First-principles data

r²SCAN on HSE06 geometries gives the Mn<sub>Ga</sub>–Cd<sub>Ga</sub> center in wurtzite GaN (charge +1, spin 1, about Cs symmetry, nucleus: Ga with 4 N at 1.93 to 2.04 Å, 3.18 Å from the atom with the most spin) (remark: the isotropic part lacks core polarization; in a test radical the isotropic part was over 25% off the all-electron value) an isotropic hyperfine parameter a(⁶⁹Ga) of 26.1 MHz and a Ga-69 dipolar hyperfine constant A<sub>dip</sub> (A∥ = A<sub>iso</sub> + 2A_dip) of 1.66 MHz.